First-principles data

Si dangling bond (backed by two Si and one Ge) with added F near the interface of SiO2 on Si0.75Ge0.25(110) strained to Si, within Si0.75Ge0.25, 0.9 Å from interface no. 2 by HSE (remark: one site in one model; shallow levels aren't counted; a lower structure may be missing) → q (E_VBM ≤ EF ≤ E_CBM, Si0.75Ge0.25) 0.00 e